First-principles data

zinc-blende indium monophosphide, (N<sub>P</sub> + P<sub>In</sub>) complex, charge +1, spin 1/2, about C3v symmetry, nucleus: P with 1 P at 2.26 Å and 3 In at 2.61 to 2.65 Å, 4.57 Å from the atom with the most spin, mean of 3 alike; HSE06 (remark: this charge is never the stable one; the isotropic part lacks core polarization); ³¹P isotropic hyperfine interaction a<sub>iso</sub> 5.28 MHz; ³¹P anisotropic hyperfine coupling constant b (A∥ = a + 2b) 3.62 MHz
cubic gallium monophosphide, Sn<sub>P</sub> center, charge 0, spin 1/2, about C1 symmetry, nucleus: P with 4 Ga at 2.35 to 2.37 Å, 3.84 Å from the atom with the most spin; PBEsol on HSE06 geometries (remark: the isotropic part lacks core polarization; in a test radical the isotropic part was over 25% off the all-electron value); ³¹P isotropic hyperfine interaction a<sub>iso</sub> 28.0 MHz; ³¹P anisotropic hyperfine coupling constant b (A∥ = a + 2b) 16.5 MHz
hafnium(IV) silicate (HfSiO<sub>4</sub>) (I4<sub>1</sub>/amd, No. 141), (P<sub>Si</sub> + Ti<sub>Hf</sub>) complex, charge 0, spin 1/2, about C2v symmetry, nucleus: P with 4 O at 1.52 to 1.56 Å, part of the defect, 3.22 Å from the atom with the most spin; PBEsol on HSE06 geometries (remark: the isotropic part lacks core polarization; in a test radical the isotropic part was over 25% off the all-electron value); ³¹P isotropic hyperfine interaction a<sub>iso</sub> -0.03 MHz; ³¹P anisotropic hyperfine coupling constant b (A∥ = a + 2b) -1.33 MHz
4H-carborundum (P6<sub>3</sub>mc, No. 186), (P<sub>C</sub> + Ti<sub>Si</sub>) complex, 4H polytype, charge 0, spin 1/2, on the quasi-cubic site of C and the quasi-cubic site of Si, about Cs symmetry, nucleus: P with 3 Si at 2.15 to 2.16 Å and 1 Ti at 2.36 Å, part of the defect, 2.36 Å from the atom with the most spin; r2SCAN on HSE06 geometries (remark: not fully relaxed; the isotropic part lacks core polarization); ³¹P isotropic hyperfine interaction a<sub>iso</sub> -60.2 MHz; ³¹P anisotropic hyperfine coupling constant b (A∥ = a + 2b) 0.49 MHz
hexagonal gallium mononitride, (Be<sub>Ga</sub> + P<sub>N</sub>) complex, charge 0, spin 1/2, about Cs symmetry, nucleus: P with 3 Ga at 2.24 to 2.25 Å and 1 Be at 2.25 Å, part of the defect and with the most spin; PBEsol on HSE06 geometries (remark: the isotropic part lacks core polarization; in a test radical the isotropic part was over 25% off the all-electron value); ³¹P isotropic hyperfine interaction a<sub>iso</sub> 233 MHz; ³¹P anisotropic hyperfine coupling constant b (A∥ = a + 2b) 156 MHz